First-principles data

β-Si3N4(10-10) with surface densities of 4.5 nm⁻² for NH2 and 4.5 nm⁻² for NH, band of the free N-H stretch of hydrogen-bonded NH2 bonded to Hf and Si (one mode per cell) at the reacting site after the step N-H* + HfCl4 → N-HfCl3* + HCl, A_cell = 1.3 nm² by r²SCAN+rVV10 (remark: such values missed their lab check in r2SCAN+rVV10; the product may have lower forms; rough for a hydrogen-bonded group) -> Morse estimate of the anharmonic vibrational wave number 3315 cm^-1